Calculated properties

* theta-Al₂O₃, V_Al, charge +1, spin 1, on the Al site with 4 O at a mean 1.77 Å, about C1 symmetry, nucleus: Al with 5 O at 1.79 to 1.95 Å, part of the defect, 3.49 Å from the atom with the most spin: hybrid DFT (HSE06) (remark: the state is in doubt) ²⁷Al quadrupolar coupling constant -8.86 MHz, EFG asymmetry (Vxx − Vyy)/Vzz 0.59, site spin magnetisation (Voronoi-cell integration) -0.002 electrons, integrated p spin density inside the atomic PAW sphere -0.001 electrons
* wurtzite AlN, As_N, charge +2, spin 1, about Cs symmetry, nucleus: Al with 3 N at 1.84 to 1.86 Å and 1 As at 2.31 Å, 2.31 Å from the atom with the most spin: PBEsol on HSE06 geometries ²⁷Al quadrupolar coupling constant 10.3 MHz, site spin magnetisation (Voronoi-cell integration) 0.024 electrons